First-principles data

Compound & Space group & Case & Theory & Result \\
\hline
YScAu2Cd2 & P4/mmm & 1 + 1 superlattice & r2SCAN & density 9.936 g/cm³; mean distance to the nearest neighbour 3.003 Å; lattice constant a 3.683 Å; lattice constant c 9.271 Å; mean distance from Sc to its 10 nearest neighbours 3.019 Å; mean distance from Y to its 10 nearest neighbours 3.081 Å \\
Rb2CuAuC4 & P4/mmm & 2 + 2 superlattice & r2SCAN & density 3.892 g/cm³; mean distance to the nearest neighbour 1.906 Å; lattice constant a 4.498 Å; lattice constant c 20.23 Å; mean distance from Au to its 2 nearest neighbours 1.978 Å; mean distance from Cu to its 2 nearest neighbours 1.834 Å \\